Computed values

| formula | symmetry | system | theory | remark | electron affinity (EA) [eV] |
|---|---|---|---|---|---|
| PbSnS2 | C2/m | (010) surface, 8.2 Å film | r2SCAN | doubtful: the cells may differ in a second way, such as a distortion that only some of them made, so their differences needn't come from the stated change | 3.31 |
| NiBi2F8 | - | 2D sheet | HISS | - | 3.76 |
| InGa2BAs4 (11-20) surface | R3m, #160 | t_film = 9.8 Å | r2SCAN | - | 4.14 |
| K2MgGeS4 (100) surface | C2, #5 | t_film = 7.1 Å | HISS+SOC | - | 1.35 |
| Mo2SSe3 | - | Se-site Te (site 2 of 3) in a sheet, 1 in every 18 substituted | r²SCAN+D3(BJ) | doubtful | 4.27 |
| RhTeBr | C2/m, #12 | 2D sheet, 3L | rVV10 | - | 4.69 |
| Cd2ZnSSe2 (11-20) surface | P3m1, #156 | t_film = 10.3 Å | r2SCAN | - | 4.10 |
| SnGeO4 (001) surface | C2/m, #12 | t_film = 14.8 Å | HSE06 | - | 5.35 |
| LaFI2 | - | 2D sheet | r²SCAN+rVV10 | - | 3.70 |
| LiBiF4 (101) surface | I4_1/a, #88 | t_film = 14.3 Å | r2SCAN | - | 1.55 |
| Cd3S2Te | P63mc | (10-10) surface, 3.7 Å film | HSE06 | - | 3.37 |
| Pb5SnS4Se2 (10-10) surface | P-3m1, #164 | t_film = 3.6 Å | WC | - | 3.65 |